Calculations on CsRbCaMgSb2 (Pmm2) (1 + 1 superlattice) with LDA yield a mean electron effective mass of 0.15 m_e.
With PBEsol, we obtain for monoclinic ordered Ba₀.₅Sr₀.₅O₂ (C2/m) (1 + 1 superlattice) a mean electron effective mass of 0.58 m_e.
Calculations on monoclinic Rb₂Al₂AsP (P2/c) (2 + 2 superlattice) with r2SCAN yield a mean electron effective mass of 0.44 m_e.
Calculations on orthorhombic SrLaCuSTe₂ (Cmcm) with PBEsol yield a mean electron effective mass of 0.60 m_e.